Simulation summary

Q: What does PBE+D3(BJ) give for a 2D sheet of 3R-MoSSe (#160) (4 layers) (remark: doubtful)?
A: The E_vac − E_CBM is 3.6 eV.

Task: estimate the GGA-PBE result for a (0001) slab of ilmenite CdSnO3 (15.0 Å film) (remark: doubtful: it includes the strain energy of another functional's geometry).
Answer: specific surface energy 0.6 J/m2